DFT results

rev-vdW-DF2 gives an ordered monolayer of the sulfonic acid C4H10O3S (R-SO3H → RSO3* + H*, R = butyl, H* on a surface anion) on adsorbate-free wurtzite-structure ZnO(10-10) (1-molecule cell, 2.98 molecules/nm²) (remark: this kind of calculation missed its lab check; such tilts were far too large) a tilt of the tails from the surface normal of 59 degrees.
rev-vdW-DF2 predicts that an ordered monolayer of the carboxylic acid C11H5F17O2 (R-COOH → RCOO* + ½ H2, R = 1H,1H,2H,2H-perfluorodecyl) on bare Re(0001) (3.81 molecules per nm², 1 per cell) (remark: this kind of calculation missed its lab check; such tilts were far too large) has a tilt of the tails from the surface normal of 31 degrees.